Hf2RhAu [C2/m]
functional: r2SCAN meta-GGA
unscreened Drude plasma energy: 3.05 eV
minimum unscreened plasma energy over polarizations: 2.20 eV
lowest plasmon energy: 13.12 eV
plasmonic figure of merit −ε′/ε″ at 633 nm: 0.20
fraction of incident sunlight absorbed by an opaque specimen: 43 %
light transmittance τv of a 10 nm layer: 30 %

U4C2N [R-3m]
functional: r2SCAN meta-GGA
unscreened Drude plasma energy: 3.00 eV
minimum unscreened plasma energy over polarizations: 2.46 eV
lowest plasmon energy: 16.44 eV
fraction of incident sunlight absorbed by an opaque specimen: 50 %
light transmittance τv of a 10 nm layer: 25 %
bandwidth of hyperbolic dispersion: 0.00 eV

Mg2NiSn2 [C2/m]
functional: r2SCAN meta-GGA
unscreened Drude plasma energy: 4.79 eV
minimum unscreened plasma energy over polarizations: 3.58 eV
lowest plasmon energy: 13.69 eV
fraction of incident sunlight absorbed by an opaque specimen: 41 %
light transmittance τv of a 10 nm layer: 20 %
bandwidth of hyperbolic dispersion: 0.00 eV

Cu2AgAu6 [C2/m]
functional: r2SCAN meta-GGA
unscreened Drude plasma energy: 7.96 eV
minimum unscreened plasma energy over polarizations: 7.43 eV
plasmonic figure of merit −ε′/ε″ at 633 nm: 1.7
fraction of incident sunlight absorbed by an opaque specimen: 21 %
light transmittance τv of a 10 nm layer: 47 %
bandwidth of hyperbolic dispersion: 0.00 eV

Ca3MgZn8 [R3m]
functional: r2SCAN meta-GGA
unscreened Drude plasma energy: 5.12 eV
lowest plasmon energy: 11.64 eV
plasmonic figure of merit −ε′/ε″ at 633 nm: 1.1
fraction of incident sunlight absorbed by an opaque specimen: 23 %
light transmittance τv of a 10 nm layer: 23 %
bandwidth of hyperbolic dispersion: 0.00 eV

Co2CuAl3 [P4/mmm]
functional: r2SCAN meta-GGA
unscreened Drude plasma energy: 4.22 eV
lowest plasmon energy: 18.78 eV
plasmonic figure of merit −ε′/ε″ at 633 nm: 0.24
fraction of incident sunlight absorbed by an opaque specimen: 43 %
light transmittance τv of a 10 nm layer: 35 %
average imaginary part of the interband relative permittivity (800–2500 nm): 36

YRh4Sn [F-43m]
functional: r2SCAN meta-GGA
unscreened Drude plasma energy: 3.48 eV
lowest plasmon energy: 11.16 eV
plasmonic figure of merit −ε′/ε″ at 633 nm: 0.58
fraction of incident sunlight absorbed by an opaque specimen: 33 %
light transmittance τv of a 10 nm layer: 20 %
average imaginary part of the interband relative permittivity (800–2500 nm): 62

SrCaPtAg [F-43m]
functional: r2SCAN meta-GGA
unscreened Drude plasma energy: 5.04 eV
lowest plasmon energy: 9.80 eV
plasmonic figure of merit −ε′/ε″ at 633 nm: 0.44
fraction of incident sunlight absorbed by an opaque specimen: 43 %
light transmittance τv of a 10 nm layer: 37 %
average imaginary part of the interband relative permittivity (800–2500 nm): 9.5

Sr2AgIn4Ga3 [P-4m2]
functional: r2SCAN meta-GGA
unscreened Drude plasma energy: 4.31 eV
minimum unscreened plasma energy over polarizations: 2.47 eV
lowest plasmon energy: 11.58 eV
plasmonic figure of merit −ε′/ε″ at 633 nm: 0.18
fraction of incident sunlight absorbed by an opaque specimen: 38 %
light transmittance τv of a 10 nm layer: 18 %

Ba3Au4Sb2 [C2/m]
functional: r²SCAN+rVV10
unscreened Drude plasma energy: 3.02 eV
minimum unscreened plasma energy over polarizations: 0.67 eV
lowest plasmon energy: 10.54 eV
fraction of incident sunlight absorbed by an opaque specimen: 56 %
light transmittance τv of a 10 nm layer: 28 %
bandwidth of hyperbolic dispersion: 0.35 eV

LaNiRhSnAs [P4/nmm]
functional: r2SCAN meta-GGA
unscreened Drude plasma energy: 3.34 eV
minimum unscreened plasma energy over polarizations: 2.70 eV
lowest plasmon energy: 14.59 eV
fraction of incident sunlight absorbed by an opaque specimen: 46 %
light transmittance τv of a 10 nm layer: 28 %
bandwidth of hyperbolic dispersion: 0.00 eV

Ca2InAl [Amm2]
functional: r2SCAN meta-GGA
unscreened Drude plasma energy: 4.23 eV
minimum unscreened plasma energy over polarizations: 2.20 eV
lowest plasmon energy: 11.46 eV
plasmonic figure of merit −ε′/ε″ at 633 nm: 0.46
fraction of incident sunlight absorbed by an opaque specimen: 38 %
light transmittance τv of a 10 nm layer: 33 %

CuAgIn [Pnma]
functional: r2SCAN meta-GGA
unscreened Drude plasma energy: 7.11 eV
minimum unscreened plasma energy over polarizations: 6.43 eV
lowest plasmon energy: 11.35 eV
plasmonic figure of merit −ε′/ε″ at 633 nm: 0.78
fraction of incident sunlight absorbed by an opaque specimen: 25 %
light transmittance τv of a 10 nm layer: 19 %

Ba2PdZn7 [P-4m2]
functional: r2SCAN meta-GGA
unscreened Drude plasma energy: 4.23 eV
minimum unscreened plasma energy over polarizations: 3.42 eV
lowest plasmon energy: 10.03 eV
plasmonic figure of merit −ε′/ε″ at 633 nm: 0.94
fraction of incident sunlight absorbed by an opaque specimen: 30 %
light transmittance τv of a 10 nm layer: 32 %

CaLa3Pt3 [R-3]
functional: r2SCAN meta-GGA
unscreened Drude plasma energy: 2.01 eV
lowest plasmon energy: 11.20 eV
plasmonic figure of merit −ε′/ε″ at 633 nm: 0.25
fraction of incident sunlight absorbed by an opaque specimen: 48 %
light transmittance τv of a 10 nm layer: 50 %
bandwidth of hyperbolic dispersion: 0.00 eV

Mg2TiPd3 [Cmmm]
functional: r2SCAN meta-GGA
unscreened Drude plasma energy: 4.58 eV
minimum unscreened plasma energy over polarizations: 4.28 eV
lowest plasmon energy: 8.89 eV
plasmonic figure of merit −ε′/ε″ at 633 nm: 0.22
fraction of incident sunlight absorbed by an opaque specimen: 39 %
light transmittance τv of a 10 nm layer: 28 %

Ti3WNi2 [P4/mmm]
functional: r2SCAN meta-GGA
unscreened Drude plasma energy: 4.50 eV
minimum unscreened plasma energy over polarizations: 3.78 eV
lowest plasmon energy: 14.27 eV
fraction of incident sunlight absorbed by an opaque specimen: 40 %
light transmittance τv of a 10 nm layer: 21 %
bandwidth of hyperbolic dispersion: 0.00 eV

Ti2VAg [P4/mmm]
functional: r2SCAN meta-GGA
unscreened Drude plasma energy: 3.84 eV
minimum unscreened plasma energy over polarizations: 3.79 eV
lowest plasmon energy: 11.97 eV
fraction of incident sunlight absorbed by an opaque specimen: 42 %
light transmittance τv of a 10 nm layer: 19 %
bandwidth of hyperbolic dispersion: 0.00 eV

BaAu4In2 [I4/mmm]
functional: r2SCAN meta-GGA
unscreened Drude plasma energy: 4.88 eV
minimum unscreened plasma energy over polarizations: 4.66 eV
lowest plasmon energy: 9.41 eV
plasmonic figure of merit −ε′/ε″ at 633 nm: 0.69
fraction of incident sunlight absorbed by an opaque specimen: 31 %
light transmittance τv of a 10 nm layer: 24 %

Zr2Pd2Zn3 [C2/m]
functional: r2SCAN meta-GGA
unscreened Drude plasma energy: 3.80 eV
minimum unscreened plasma energy over polarizations: 3.25 eV
lowest plasmon energy: 13.56 eV
plasmonic figure of merit −ε′/ε″ at 633 nm: 0.26
fraction of incident sunlight absorbed by an opaque specimen: 41 %
light transmittance τv of a 10 nm layer: 28 %

ScNiIn5 [P4/mmm]
functional: r2SCAN meta-GGA
unscreened Drude plasma energy: 5.14 eV
minimum unscreened plasma energy over polarizations: 3.93 eV
lowest plasmon energy: 12.28 eV
plasmonic figure of merit −ε′/ε″ at 633 nm: 0.12
fraction of incident sunlight absorbed by an opaque specimen: 36 %
light transmittance τv of a 10 nm layer: 15 %

La2CuAu3Ga4 [P-4m2]
functional: r2SCAN meta-GGA
unscreened Drude plasma energy: 4.84 eV
minimum unscreened plasma energy over polarizations: 3.86 eV
lowest plasmon energy: 13.04 eV
plasmonic figure of merit −ε′/ε″ at 633 nm: 0.29
fraction of incident sunlight absorbed by an opaque specimen: 38 %
light transmittance τv of a 10 nm layer: 30 %

Li6Sr3Pb5 [Immm]
functional: r2SCAN meta-GGA
unscreened Drude plasma energy: 2.86 eV
minimum unscreened plasma energy over polarizations: 2.08 eV
lowest plasmon energy: 10.43 eV
fraction of incident sunlight absorbed by an opaque specimen: 51 %
light transmittance τv of a 10 nm layer: 27 %
bandwidth of hyperbolic dispersion: 0.00 eV

Nb14RhSn [Cmmm]
functional: r2SCAN meta-GGA
unscreened Drude plasma energy: 4.29 eV
minimum unscreened plasma energy over polarizations: 3.42 eV
lowest plasmon energy: 20.52 eV
plasmonic figure of merit −ε′/ε″ at 633 nm: 0.34
fraction of incident sunlight absorbed by an opaque specimen: 32 %
light transmittance τv of a 10 nm layer: 19 %

Y2PdCuGa4 [Amm2]
functional: r2SCAN meta-GGA
unscreened Drude plasma energy: 3.36 eV
minimum unscreened plasma energy over polarizations: 2.74 eV
lowest plasmon energy: 14.06 eV
plasmonic figure of merit −ε′/ε″ at 633 nm: 0.08
fraction of incident sunlight absorbed by an opaque specimen: 44 %
light transmittance τv of a 10 nm layer: 23 %

Sc3Ga4Ge2 [P-62m]
functional: r2SCAN meta-GGA
unscreened Drude plasma energy: 2.89 eV
minimum unscreened plasma energy over polarizations: 2.49 eV
lowest plasmon energy: 15.18 eV
plasmonic figure of merit −ε′/ε″ at 633 nm: 0.02
fraction of incident sunlight absorbed by an opaque specimen: 40 %
light transmittance τv of a 10 nm layer: 18 %

La2Ni4GaGe3 [P-4m2]
functional: r2SCAN meta-GGA
unscreened Drude plasma energy: 4.04 eV
minimum unscreened plasma energy over polarizations: 3.01 eV
lowest plasmon energy: 14.67 eV
plasmonic figure of merit −ε′/ε″ at 633 nm: 0.22
fraction of incident sunlight absorbed by an opaque specimen: 43 %
light transmittance τv of a 10 nm layer: 36 %

Y3Mg3PtCuAg [P-6]
functional: r2SCAN meta-GGA
unscreened Drude plasma energy: 3.86 eV
minimum unscreened plasma energy over polarizations: 3.32 eV
lowest plasmon energy: 11.93 eV
plasmonic figure of merit −ε′/ε″ at 633 nm: 0.57
fraction of incident sunlight absorbed by an opaque specimen: 35 %
light transmittance τv of a 10 nm layer: 30 %

SrRhSi2 [P21/m]
functional: r2SCAN meta-GGA
unscreened Drude plasma energy: 3.11 eV
minimum unscreened plasma energy over polarizations: 1.92 eV
lowest plasmon energy: 15.48 eV
fraction of incident sunlight absorbed by an opaque specimen: 52 %
light transmittance τv of a 10 nm layer: 32 %
bandwidth of hyperbolic dispersion: 0.00 eV

Sc2Ni2Au [P4/mbm]
functional: r2SCAN meta-GGA
unscreened Drude plasma energy: 4.11 eV
minimum unscreened plasma energy over polarizations: 4.01 eV
lowest plasmon energy: 12.26 eV
plasmonic figure of merit −ε′/ε″ at 633 nm: 0.13
fraction of incident sunlight absorbed by an opaque specimen: 39 %
light transmittance τv of a 10 nm layer: 26 %

V4InC3 [P63/mmc]
functional: r2SCAN meta-GGA
unscreened Drude plasma energy: 2.47 eV
minimum unscreened plasma energy over polarizations: 1.34 eV
lowest plasmon energy: 12.77 eV
plasmonic figure of merit −ε′/ε″ at 633 nm: 0.06
fraction of incident sunlight absorbed by an opaque specimen: 43 %
light transmittance τv of a 10 nm layer: 23 %

Pt2IrSe6 [C2/m]
functional: r²SCAN+rVV10
unscreened Drude plasma energy: 2.28 eV
minimum unscreened plasma energy over polarizations: 1.41 eV
lowest plasmon energy: 0.95 eV
width of the transparency window above the plasmon: 0.00 eV
fraction of incident sunlight absorbed by an opaque specimen: 58 %
light transmittance τv of a 10 nm layer: 30 %